DFT results

When C14H11ClN4O2S (P-1) is calculated with HSE06, the computed smallest direct gap is 2.97 eV and the computed band gap in the presence of spin-orbit coupling is 2.95 eV. When Ti4SiN2 (Cmcm) is calculated with r²SCAN, the Fermi-level density of states is 0.51 per eV per atom. We ran r²SCAN on MgNiRh2 (I-4m2) and found that its computed band-gap energy is 0.00 eV. We ran r²SCAN on SrCuSbS3 (P21/m) and found that its electron effective mass along b is 0.19 mₑ, its effective mass of electrons at an angle of 3° to the crystallographic a axis is 0.62 mₑ and its electron effective mass at 3° from the normal to the ab plane is 16 mₑ.